| Crystal | Case | Functional | Remark | Isotropic ¹¹⁹Sn hyperfine coupling a [MHz] | Axial ¹¹⁹Sn hyperfine coupling b (A∥ = a + 2b) [MHz] |
|---|---|---|---|---|---|
| rutile SnO2 | Cr dopant on a Sn site (CrSn), charge +2, spin 1, about C2v symmetry, nucleus: Sn with 6 O at 2.05 to 2.13 Å, 3.16 Å from the atom with the most spin, mean of 2 alike | DD-PBE0 on HSE06 geometries | the isotropic part lacks core polarization | -201 | -6.14 |